Calculated properties

[DFT-PBEsol] Li2In4Bi2Se3S (#5): G_VRH = 13.27 GPa, polycrystalline Young's modulus (Hill) = 35.09 GPa, highest Γ-point phonon frequency of the simulation cell = 366.1 1/cm, formation energy referenced to the I-4m2 phases of LiIn2BiSe2 and LiIn2BiS2 = -0.019 meV atom⁻¹, Poisson's ratio from the Hill-averaged bulk and shear moduli = 0.323, longitudinal wave velocity of the polycrystalline aggregate = 3.009 km s⁻¹
[MACE-MPA-0 (machine-learned potential)] SnGe5Se3Te3 (#8): G_VRH = 13.02 GPa, polycrystalline Young's modulus (Hill) = 33.60 GPa, Poisson's ratio from the Hill-averaged bulk and shear moduli = 0.290